SrCd2Sb2 (P-3m1) by r2SCAN+rVV10 → density 6.11 g/cm³, energy above competing phases -60 meV/atom, cohesive energy 2.68 eV/atom
CsCl-type CsI (Pm-3m) by r2SCAN+rVV10 → magnetic moment 0.00 μB/atom
MoTcZn (P4/nmm), no spin by r2SCAN → volume 14.6 Å³/atom
RbBaScBr6 (P2_1) by DD-r2SCANH with spin-orbit coupling → excess of the least direct gap over the band gap by DD-r2SCANH 0.00 eV
KBa2Cu3P3 (P-6m2), wavelength: 633, thickness: 10 by PBEsol → least plasma energy over polarisations 0.11 eV, reflectance at 633 nm 32 %, plasmonic quality −ε1/ε2 at 633 nm 0.00, lightness L* 59, redness a* 7, yellowness b* -2
NaLiCrO4 (Imma) by r2SCAN → density 3.13 g/cm³, energy above competing phases 51 meV/atom, cohesive energy 4.55 eV/atom
BaCaSnS4 (I-4) by r2SCAN → electron mass in the lightest direction 1.93 mₑ, electron mass in the heaviest direction 2.82 mₑ, density-of-states mass of the electrons 2.73 mₑ, electrons' distance to the next band at their edge 1.50 eV, electrons' least distance to the next band, among the states near their edge 0.60 eV, hole mass in the lightest direction 0.64 mₑ
ZrNbTlC (P-6m2) by r2SCAN → spin polarisation of the current, negative for the minority spin 0.0 %